Computed values

Q: What does transition-state theory on rev-vdW-DF2//r²SCAN+rVV10 give for the reaction Ru(PhEt)(Et-chd) → Ru(PhEt)* + Et-chd (Ru(PhEt)(Et-chd) = (1-ethyl-1,4-cyclohexadiene)(ethylbenzene)ruthenium) at a full inhibitor layer of acetic acid (bound by AcOH + OH* → C2H3O2* + H2O; 3.4 per nm²) on a-SiO2 (4.1 OH/nm²) (1.45 nm² supercell, gas pressure 10 Pa) (remark: not checked against measurements; from a constrained structure, not a true saddle; one patch of a glass that a learned potential made; the constraint may raise the top; the slab has a lower form; the true top may be higher; with estimated vibrations)?
A: The log10(k/s⁻¹) from the adsorbed state at 250 °C is -17.5.

Q: What does transition-state theory on HSE06-D3(BJ)//r²SCAN+rVV10 give for the reaction Mo(NMe2)4 → MoC8H24N4* (in which the surface's N-Si bond parts; Mo(NMe2)4 = tetrakis(dimethylamido)molybdenum) on amorphous Si3N4 surface with 4.3 NH2 nm⁻² and 4.3 NH nm⁻² (1.16 nm² supercell, gas pressure 10 Pa) (remark: r2SCAN+rVV10 missed its lab check on sticking probabilities; a structure isn't fully relaxed; its edge-sharing tetrahedra may be unusually reactive; one patch of a glass that a learned potential made; the adsorbed and transition states count from slightly different forms of the surface; the slab has a lower form; with estimated vibrations)?
A: The log10(k/s⁻¹) from the adsorbed state at 250 °C is -3.0.

Task: estimate the transition-state theory on rev-vdW-DF2//r²SCAN+rVV10 result for the reaction Ru(EtCp)2 → C14H17Ru* + H* (by C-H scission; Ru(EtCp)2 = bis(ethylcyclopentadienyl)ruthenium) on Mo native oxide, modeled as a-MoO3 with 4.1 OH/nm² (1.46 nm² supercell, gas pressure 10 Pa) (remark: this method missed its lab check on sticking probabilities; a lower path may exist; an electron probably moves on adsorption; its electronic state is in doubt; one patch of a glass that a learned potential made; the adsorbed molecule is an ion; with estimated vibrations).
Answer: log10(k/s⁻¹) from the adsorbed state at 250 °C -1.5

Q: What does transition-state theory on optB88-vdW//r²SCAN+rVV10 give for the reaction RuO4 → RuO3* + O* at a full inhibitor layer of butylphosphonic acid (bound by BuPO3H2 → PC4H10O3* + ½ H2; 5.4 per nm²) on bare Cu(111) surface (1.48 nm² supercell, gas pressure 10 Pa) (remark: not checked against measurements; a higher saddle may lie on the way; from a constrained structure, not a true saddle; the adsorbed precursor is ionized, so this holds only at about one per cell; the inhibitors move aside, over an unknown barrier; with estimated vibrations)?
A: The log10(k/s⁻¹) from the adsorbed state at 250 °C is -12.2.